Simulation summary

Calculations on a two-dimensional crystal of In3ScBi2Sb2Te12 (+3% biaxial strain in its plane) with r2SCAN+rVV10 yield an electron affinity χ of 5.12 eV.

Calculations on NiSi [F-43m, No. 216] with LDA yield an average DOS within approximately ±0.2 eV of the Fermi level of 0.469 states/eV per atom and an average Fermi velocity of 8.595 10⁵ m/s.